Simulation summary

r²SCAN gives Mn in an interstitial position (Mnᵢ) in hafnon (HfO₄Si) a closest manganese–oxygen distance, charge state -2 of 1.97 Å and a closest manganese–oxygen distance, charge state -3 of 2.01 Å.

DD-RSH-CAM predicts that Hf-site Mn (Mn(Hf)) in HfO₄Zr (space group Cmmm) (remark: this charge state isn't settled) has a closest manganese–oxygen distance, charge state -2 of 2.16 Å and a Mn displacement from the ideal lattice site, charge state -2 of 0.00 Å.